| Compound | Case | Theory | Bader charge of the Ar atom (defect charge 0) [e] |
|---|---|---|---|
| rutile germania | interstitial argon atom | r2SCAN meta-GGA | -0.09 |